{"compound": "HfO₂ (hafnium oxide)", "space_group": "#29", "system": "oxygen–hafnium divacancy (Va(O)–Va(Hf)), charge -3, spin 1/2, on the O site with 3 Hf at a mean 2.10 Å, about C1 symmetry, nucleus: O with 2 Hf at 1.93 to 1.99 Å, 3.16 Å from the atom with the most spin", "method": "DD-PBE0 on HSE06 geometries", "remark": "the electron may be partly the host's own", "¹⁷O hyperfine coupling (A_xx + A_yy + A_zz)/3 [MHz]": -10.3, "A_dip(¹⁷O) (A∥ = A_iso + 2A_dip) [MHz]": -1.46, "eQV_zz/h at the ¹⁷O nucleus [MHz]": -0.94, "net unpaired spin inside the atomic Voronoi polyhedron [electrons]": 0.037}
{"compound": "gas-phase dissociative electron attachment e⁻ + IrCp(CO)(CNMe) → IrCp(CNMe)⁻ + CO", "system": "CNMe: methyl isocyanide", "method": "PBE0-D3(BJ)//ωB97X-D3(BJ)", "remark": "not checked against measurements", "thermochemical threshold at 0 K [eV]": 1.79}